Calculations on (cyclopentadienyl)tris(dimethylamido)hafnium adsorbed on a full inhibitor layer of methanesulfonic acid (bound by MeSO3H → CH3SO3* + ½ H2; 6.1 per nm²) on bare W(110) (1.48 nm² cell) with rev-vdW-DF2//r2SCAN+rVV10 (remark: not checked against measurements) yield a molecular adsorption energy (negative if bound) of -0.73 eV. With r2SCAN+rVV10//rev-vdW-DF2, we obtain for the reaction RuO(Cp)* → RuO* + (Cp)* on Ru(0001) (remark: this method puts whole depositions too far uphill) a reaction energy (each species adsorbed separately) of -0.10 eV. Calculations on titanium-doped R3m InGaZnO4 with a dopant concentration of 3.1×10²¹ cm⁻³ (25% of the indium sites) (crystal with Ga and Zn in separate layers, periodic array of neutral dopants, at the undoped r2SCAN lattice, no spin-orbit coupling) with TASK on r2SCAN geometries (remark: not checked against measurements; dopant states pin the Fermi level, so the carrier count is an estimate) yield a mean energy of the minority-spin Ti d level in the conduction band (above the valence band edge) of 5.90 eV, a bottom of the minority-spin Ti d level in the conduction band (above the valence band edge) of 4.79 eV, a top of the minority-spin Ti d level in the conduction band (above the valence band edge) of 7.81 eV, a filling of the minority-spin Ti d level in the conduction band of 0.0 % and a share on Ti of the minority-spin Ti d level in the conduction band of 63 %. With transition-state theory with Eckart tunneling on r2SCAN-D4//ωB97X-D3(BJ), we obtain for the gas-phase reaction between OsO4 and NH3 yielding the addition product OsO2(NH2O)(OH) (remark: not checked against measurements; may be far slower at low pressure) a log10 of the rate constant in cm³ molecule⁻¹ s⁻¹ (100 °C, high-pressure limit) of -34.1, a log10 of the rate constant in cm³ molecule⁻¹ s⁻¹ (200 °C, high-pressure limit) of -29.6, a log10 of the rate constant in cm³ molecule⁻¹ s⁻¹ (300 °C, high-pressure limit) of -26.6 and a log10 of the rate constant in cm³ molecule⁻¹ s⁻¹ (400 °C, high-pressure limit) of -24.5. With PBE0-D3(BJ) on r2SCAN+rVV10 geometries, we obtain for one CO molecule in normal-density SiO2 continuous random network generated by bond switching (at one cell's lowest site, centred 3.03 Å from the nearest atom of the undisturbed glass, closest contact O to O 2.96 Å) (remark: not checked against measurements; the glass is a bond-switching model) a solution energy (from the free gas, negative if bound) of -0.29 eV. With ωB97M-V//ωB97X-D3(BJ), we obtain for the gas-phase dissociative electron attachment e⁻ + InMe → In + CH3⁻ (remark: not checked against measurements) a thermochemical threshold energy at 0 K of 2.17 eV. With r2SCAN with a full core hole, we obtain for an O atom (of a hydroxyl; neighbours Ga at 1.93 Å (which has 4 O), In at 2.23 Å (6 O); H at 0.980 Å; 0.98 Å from the defect) at interstitial H (charge +1; as a hydroxyl; nearest metals Ga at 2.5 Å, In at 2.7 Å, Ga at 2.9 Å, Ga at 3.2 Å and In at 3.2 Å) in amorphous In-Ga-O with In:Ga = 3:1 (remark: such values missed their lab check; a learned potential made the glass) a shift of the onset of the O K-edge absorption (relative to the same atom without the defect) of 2.18 eV and a shift of the centroid of the O K-edge absorption (relative to the same atom without the defect) of 0.89 eV. With rev-vdW-DF2, we obtain for the transition state for O diffusion into Al(111) (2.0 O atoms/nm², between its most stable site on the surface and that up to 2.15 Å deep) a largest displacement of a host atom of 0.50 Å and a strain energy of the host lattice of 0.53 eV. Calculations on the reaction [C2H5S]* + HfCp(NMe2)3 → NMe2* + [C2H5S]Hf(C5H5)(NMe2)2 (HfCp(NMe2)3 = (cyclopentadienyl)tris(dimethylamido)hafnium) at a full inhibitor layer of ethanethiol (bound by EtSH → C2H5S* + ½ H2; 6.1 per nm²) on pristine Cu(111) (1.48 nm² cell, gas at 10 Pa) with transition-state theory on rev-vdW-DF2//r2SCAN+rVV10 (remark: not checked against measurements; a higher saddle may lie on the way; a surface atom is drawn up, over an unknown barrier; an inhibitor lifts off the surface, over an unknown barrier; an unconfirmed saddle; the separated products may be too high; with estimated vibrations) yield a log10 of the net rate per site in s⁻¹, ignoring competing reactions (150 °C) of -31.0, a log10 of the net rate per site in s⁻¹, ignoring competing reactions (250 °C) of -26.1 and a log10 of the net rate per site in s⁻¹, ignoring competing reactions (350 °C) of -22.8. With r2SCAN+rVV10, we obtain for a shorted capacitor of wurtzite AlN (0001) between Ta(111) electrodes (8 cation planes thick, bcc Ta strained to fit the film, abrupt single-domain model) (remark: not checked against measurements) a mean out-of-plane polar cation-anion offset in the bulk of 0.59 Å. With DD-r2SCAN, we obtain for As on Ge's site next to P on Ge's site in diamond-cubic Ge [Fd-3m] (in its lowest form at each charge) a lowest principal value of the elastic dipole (positive if it expands the crystal) (charge 0) of -2.7 eV, a middle principal value of the elastic dipole (positive if it expands the crystal) (charge 0) of -2.7 eV and a highest principal value of the elastic dipole (positive if it expands the crystal) (charge 0) of 7.2 eV. With harmonic transition-state theory on r2SCAN+rVV10//rev-vdW-DF2, we obtain for HCl(ads) → Cl(ads) + H(ads) over Ir(111) at 5.8 nm⁻² CO precoverage (1.03 nm² cell) (remark: the same calculation in rev-vdW-DF2 missed its lab check on clean surfaces' barriers) a log10 of the forward rate constant in s⁻¹ (200 °C) of 11.6, a log10 of the forward rate constant in s⁻¹ (300 °C) of 11.5, a log10 of the forward rate constant in s⁻¹ (400 °C) of 11.5 and a log10 of the backward rate constant in s⁻¹ (300 °C, per site at unit coverages) of 3.4. Calculations on gaseous CuCp⁺ (doublet, cation of: (cyclopentadienyl)copper) with ωB97X-D3(BJ) yield a shortest Cu-C distance (center to ligand) of 2.229 Å and a longest Cu-C distance (center to ligand) of 2.250 Å. With r2SCAN+rVV10, we obtain for a shorted PbTiO3-based FeCAP (P4mm phase, (001) orientation) with Pt(001) electrodes (17 cation planes thick, ending in TiO2, fcc Pt strained to fit the film, abrupt single-domain model) (remark: not checked against measurements) an out-of-plane electric field in the film (negative if it opposes the polarization) of -1.5 MV/cm. Calculations on interstitial O next to interstitial O in monoclinic HfO2 [P21/c] (charge -2, C1 symmetry, atom: one of the defect's two O, with 1 O and 3 Hf as neighbours) with r²SCAN yield an on-site force constant (stiffest axis, with all other atoms held) of 33.2 eV/Å², an on-site force constant (middle axis, with all other atoms held) of 20.6 eV/Å² and an on-site force constant (softest axis, with all other atoms held) of 13.6 eV/Å². Calculations on surface decomposition of SiHF3* to SiF3* + H* on the Si termination of tetragonal-phase WSi2(112) with harmonic transition-state theory on RPBE//rev-vdW-DF2 yield a log10 of the forward rate constant in s⁻¹ (200 °C) of 5.1, a log10 of the forward rate constant in s⁻¹ (300 °C) of 6.2, a log10 of the forward rate constant in s⁻¹ (400 °C) of 7.0, a log10 of the backward rate constant in s⁻¹ (300 °C, per site at unit coverages) of -2.3 and a log10 of the reaction probability per collision from the gas (300 °C) of -10.0. Calculations on a Zn atom (bonded to 4 O; 2.67 Å from the defect) at interstitial H (charge -1; as a hydroxyl; nearest metals In at 2.6 Å, Zn at 2.7 Å, In at 2.7 Å, In at 2.7 Å and In at 2.8 Å) in amorphous In-Ga-Zn-O (In:Ga:Zn = 2:1:2) with r²SCAN (remark: not checked against measurements; a learned potential made the glass; it may ionize in a larger cell; metals trap two of the electrons, and in HSE06 such forms are almost never as stable as charge +1; includes a lasting rearrangement of the glass; without the cell's charged background, about 0.2 eV higher per unit of positive charge; with the core hole its sign may differ) yield an initial-state Zn 1s binding-energy shift (relative to its element's mean in the defect-free film) of 0.33 eV and an initial-state Zn 1s binding-energy shift (relative to the same atom without the defect) of 0.48 eV. With harmonic transition-state theory on r2SCAN+rVV10//rev-vdW-DF2, we obtain for the reaction Pt(MeCp)(CH3)2* → Pt(CH3)2* + (MeCp)* on Si-terminated PtSi(011) (axes b < a < c) (remark: the same calculation in rev-vdW-DF2 missed its lab check on barriers; the barrier may be far too high, as the path may not begin at the reactant's lowest pose) a log10 of the forward rate constant in s⁻¹ (200 °C) of 6.0, a log10 of the forward rate constant in s⁻¹ (300 °C) of 7.2 and a log10 of the forward rate constant in s⁻¹ (400 °C) of 8.1. With ωB97M-V/C-PCM//B3LYP-D4, we obtain for the aqueous cleavage of the Hf-N bond of Hf(NH2)3-NHHf(NH2)3 (a cluster model of a nitrogen-rich nitride of Hf) by acid hydrolysis with H3O⁺ (3 further explicit waters, etchant at 1 mol/L, hydrolysis) (remark: this method missed its lab check; includes the metal's uptake of water; the metal may hold too few waters; forms with a further bridge, which can be much lower, were left out) a Gibbs energy of the reactant complex relative to the separated reactants (25 °C) of -478.2 kJ/mol, a Gibbs energy of the transition state relative to the separated reactants (Hf-N breaks, 25 °C) of -444.3 kJ/mol and a Gibbs energy of the product complex relative to the separated reactants (25 °C) of -449.9 kJ/mol. Calculations on NH3 on F-terminated Si(111), all top-layer Si dangling bonds capped by F (coverage 0.87 per nm², intact) with RPA@PBEsol//r2SCAN+rVV10 (remark: not checked against measurements; an idealized termination) yield an adsorption energy (negative if bound) of -0.27 eV. With r2SCAN+rVV10//rev-vdW-DF2, we obtain for the reaction Mo(PhEt)2* → Mo(cyclo[C(CHCH3)CHCHCHCHCH])(PhEt)* + H* on Mo(110) precovered with 4.6 CN per nm² (1.75 nm² cell, PhEt: ethylbenzene) (remark: this method puts whole depositions too far uphill) a reaction energy (each species adsorbed separately) of -0.62 eV. Calculations on the Mo_{i} defect in diamond (carbon) (neutral, 1e20 defects/cm³) with PBEsol (partly with r2SCAN force constants) + T-matrix and Boltzmann transport (remark: the same calculation in r2SCAN missed its lab check; from a small supercell, whose images affect the defect strongly) yield a reduction of the lattice thermal conductivity at 300 K of 82 % and an added thermal resistivity at 300 K of 2.0 m K/kW. Calculations on the gas-phase reaction Nb(N(CH3)2)5 → NbH(N(CH3)2)4 + CH3NCH2 with transition-state theory on CCSD(T)//PBE0-D3(BJ) with Lindemann falloff (remark: the same calculation in ωB97M-V missed its lab check on main-group rates; the saddle lies below the separated products) yield a log10 of the rate constant in s⁻¹ (300 °C, in 100 Pa of N2) of -0.2. Calculations on H2* + I* → HI* + H* on Al3Sc (111), mixed Al–Sc terminated surface with harmonic transition-state theory on rev-vdW-DF2 (remark: this method missed its lab check on barriers; a lower path, on which other bonds change too, may exist) yield a log10 of the forward rate constant in s⁻¹ (200 °C, per site at unit coverages) of -3.0, a log10 of the forward rate constant in s⁻¹ (300 °C, per site at unit coverages) of -0.3, a log10 of the forward rate constant in s⁻¹ (400 °C, per site at unit coverages) of 1.6 and a log10 of the backward rate constant in s⁻¹ (300 °C, per site at unit coverages) of 10.4.